{"compound": "clean Ru(0001) compared with amorphous Ta2O5 with an OH density of 4.7 nm⁻²", "system": "initial uptake of tricarbonyl(trimethylenemethane)ruthenium after the inhibitor aniline (100 Pa; a full layer wherever it stays), precursor gas at 10 Pa", "method": "transition-state theory on r2SCAN+rVV10 (no better than guessing on published processes)", "remark": "this method missed its lab check on sticking probabilities; first steps on ideal surfaces, not a film's selectivity; one patch of a glass that a learned potential made; the limits are for a further step that takes 1 s or no time; the slab has a lower form; this approach missed its lab check on selectivity; uptake on Ru(0001) may be too high; uptake on Ta2O5 may be too low", "lower estimate of log10 of the relative uptake rate, Ru(0001) vs. Ta2O5, at T = 150 °C": 7.5, "orders of magnitude by which uptake on Ru(0001) is faster than on Ta2O5 at 150 °C, upper limit": 8.7}